Y-Pt-Zn-Al compound YPtZnAl₂ in I4mm by r²SCAN → cell length a 4.108 Å, lattice constant c 10.93 Å, calculated density 7.263 g/cc, average distance from each atom to its closest neighbor 2.611 Å, minimum distance between any two atoms 2.486 Å
Sn₂SiSe₃S in Cm by HSE → cell length a 10.10 Å, lattice parameter b 7.814 Å, lattice constant c 6.273 Å, calculated density 4.068 g/cc, average distance from each atom to its closest neighbor 2.346 Å, conventional-cell β 118.2 °
BaWO4 in C2/c, V substituting for W, 1 in 4 by r²SCAN → cell length a 7.937 Å, lattice parameter b 12.76 Å, lattice constant c 5.609 Å, mean distance between the dopant and its 4 nearest neighbours 1.721 Å, ΔV/V (per-atom volumes) -0.639 %
Al₂Ti₅CN₂ in R3̄m, Pb_Ti (next to 6 N), 1 in 20 by r²SCAN → cell length a 3.062 Å, lattice constant c 48.65 Å, mean distance between the dopant and its 6 nearest neighbours 2.411 Å, ΔV/V (per-atom volumes) 4.117 %
magnesium zinc sulfide Mg₂Zn₃S₅ in I4̄m2 by HSE → cell length a 3.899 Å, lattice constant c 27.67 Å, calculated density 3.198 g/cc, average distance from each atom to its closest neighbor 2.376 Å, minimum distance between any two atoms 2.360 Å
scandium cobalt indium germanide Sc₃CoIn₃Ge₂ in P31m by r²SCAN → cell length a 7.037 Å, lattice constant c 4.029 Å
Fe-Ni compound FeNi₂ in P3̄m1 by GGA-PBEsol → cell length a 2.466 Å, lattice constant c 6.062 Å
Co-Cu compound CoCu in Pmma by r²SCAN → cell length a 4.115 Å, lattice parameter b 2.436 Å, lattice constant c 4.489 Å, calculated density 9.037 g/cc, average distance from each atom to its closest neighbor 2.413 Å, mean Co–neighbor distance (12 nearest neighbors) 2.518 Å